Simulation summary

The (0001) face of Zr2WRe3 (space group R-3m, no. 166) was studied in r2SCAN, where its E_surf equals 2.95 J m⁻².
The (121) face of YPt2Cu7Au3 (space group Imm2, no. 44) was studied in r2SCAN, where its E_surf equals 1.45 J m⁻².
A neutral O-site vacancy in K3Ni2TaO6 (space group C2/m, no. 12) (under oxygen-rich conditions) was studied in r2SCAN+U, where its formation enthalpy equals 6.04 eV.
The (331) face of Nowotny–Juza LiZnN was studied in r2SCAN (remark: may be polar), where its E_surf equals 1.17 J m⁻².